First-principles data

| Formula | Case | Theory | Remark | Result |
|---|---|---|---|---|
| N at the symmetric [1-100] tilt grain boundary with (11-22) boundary plane in hcp Ru | one solute per 0.95 nm² of boundary area | GGA-PBEsol | only its sign in r2SCAN was checked against measurements | Rice-Wang change in work of separation per solute atom, solute at its most stable site on either fracture surface (negative if embrittling) -2.13 eV |
| one W atom filling a single Ti vacancy 1.1 Å beneath the Si/Ti-terminated (0001) facet of Ti<sub>5</sub>Si<sub>3</sub> | - | r2SCAN+rVV10 on rescaled rev-vdW-DF2 geometries | the same calculation in rev-vdW-DF2 missed its lab check on pure metals; the slab may have a lower magnetic state; reference state: not fully relaxed | E<sub>segr</sub> from a like site at 3.8 Å depth to this site (negative if exothermic) 0.09 eV |
| amorphous HfO2 with 6.7 OH per nm² | reaction O-H* + Hf(NMe2)4 → O-Hf(NMe2)3* + HNMe2 (Hf(NMe2)4 = tetrakis(dimethylamido)hafnium) at a full inhibitor layer of 3-hexyne (bound by hexyne + H* → C6H11*; 2.5 per nm²), 1.19 nm² cell | ωB97M-V//r2SCAN+rVV10 | not checked against measurements; a surface atom is drawn up, over an unknown barrier; an unconfirmed saddle; one patch of a glass that a learned potential made; the top may be a constrained point on the way into the layer | ΔE<sub>TS</sub> (vs. separated reactants) 0.71 eV; activation barrier relative to the adsorbed state 1.57 eV; increase in TS energy caused by the inhibitor, relative to the uninhibited surface, each at its best site 2.84 eV |
| gas-phase ion-pair formation e⁻ + MoO2(OMe) → MoO2⁻ + OCH3⁺ (rearranged) + e⁻ | - | PBE0-D3(BJ)//ωB97X-D3(BJ) | not checked against measurements | thermodynamic threshold energy at 0 K 9.59 eV |